| crystal | symmetry | method | remark | orientationally averaged electronic relative permittivity ε$_r$,∞ | direction-averaged n(0) |
|---|---|---|---|---|---|
| Ga3BAs4 | P-43m | GGA-PBE | doubtful | 16.12 | 4.015 |